{"formula": "orthorhombic ordered ThSe0.5S1.5", "sg": "Pmn21, orthorhombic", "xc": "rev-vdW-DF2", "formation energy [eV/atom]": -2.1}
{"formula": "trigonal NaSc2Ti2O4", "sg": "P-3m1, trigonal", "xc": "r2SCAN", "formation energy [eV/atom]": -2.7}
{"formula": "hexagonal InTi6S8", "sg": "P-6, hexagonal", "xc": "r2SCAN", "formation energy [eV/atom]": -1.5}
{"formula": "monoclinic SrRhH7", "sg": "C2, monoclinic", "xc": "r2SCAN", "formation energy [eV/atom]": -0.3}
{"formula": "Mn(AsF6)2", "sg": "I-42d", "xc": "r2SCAN+U", "formation energy [eV/atom]": -2.4}
{"formula": "tetragonal CsAuCl3 perovskite", "sg": "I4/mmm, tetragonal", "xc": "r2SCAN", "formation energy [eV/atom]": -1.3}
{"formula": "tetragonal calcium superoxide (Ca(O2)2)", "sg": "I4/mcm, tetragonal", "xc": "r2SCAN", "formation energy [eV/atom]": -1.2}
{"formula": "tetragonal Zn2BeMoN4", "sg": "I-4, tetragonal", "xc": "r2SCAN+rVV10", "formation energy [eV/atom]": -0.6}
{"formula": "BaSr2Ag2", "sg": "Cmmm", "xc": "r2SCAN", "formation energy [eV/atom]": -0.2}
{"formula": "tetragonal Rb2CoMnO4", "sg": "I-4, tetragonal", "xc": "r2SCAN", "formation energy [eV/atom]": -1.7}
{"formula": "cubic Ca6Ni23", "sg": "Fm-3m, cubic", "xc": "r2SCAN", "formation energy [eV/atom]": 0.0}
{"formula": "tetragonal Cs3Sn2Br7", "sg": "I4/mmm, tetragonal", "xc": "r2SCAN+rVV10", "formation energy [eV/atom]": -1.5}
{"formula": "orthorhombic LiCa2Cd2Tl", "sg": "Cmcm, orthorhombic", "xc": "r2SCAN", "formation energy [eV/atom]": -0.4}
{"formula": "MnRe2O8", "sg": "Cm", "xc": "r2SCAN+U", "formation energy [eV/atom]": -1.9}
{"formula": "LaMn2Pt3", "sg": "Cmmm", "xc": "r2SCAN", "formation energy [eV/atom]": -0.8}
{"formula": "hexagonal Y2Ni2C", "sg": "P63/mmc, hexagonal", "xc": "r2SCAN", "formation energy [eV/atom]": -0.3}
{"formula": "trigonal NaIr2P2", "sg": "P3121, trigonal", "xc": "r2SCAN", "formation energy [eV/atom]": -0.7}
{"formula": "hexagonal Gd5Ge3C", "sg": "P63/mcm, hexagonal", "xc": "r2SCAN", "formation energy [eV/atom]": -0.8}
{"formula": "tetragonal tin(II) selenide (SnSe)", "sg": "I41/amd, tetragonal", "xc": "r2SCAN", "formation energy [eV/atom]": -0.4, "measured": "SnSe (Pnma): formation enthalpy = -91 kJ/mol"}
{"formula": "tetragonal Tl2Mn3Se4", "sg": "P42/mcm, tetragonal", "xc": "r2SCAN", "formation energy [eV/atom]": -0.8}
{"formula": "Rb2MnCl4", "sg": "I4/mmm", "xc": "r2SCAN+rVV10", "formation energy [eV/atom]": -2.1}
{"formula": "trigonal Gd2CI2", "sg": "P-3m1, trigonal", "xc": "r2SCAN+rVV10", "formation energy [eV/atom]": -1.1}
{"formula": "KY(CO3)2", "sg": "R-3", "xc": "r2SCAN+rVV10", "formation energy [eV/atom]": -2.3}
{"formula": "trigonal LiCo2O3", "sg": "P-3m1, trigonal", "xc": "r2SCAN+U+rVV10", "formation energy [eV/atom]": -1.4}